Task: estimate the PBEsol result for Al6As5Sb (space group #115) (remark: without LO-TO splitting).
Answer: highest-frequency Γ mode without LO–TO splitting 377 cm-1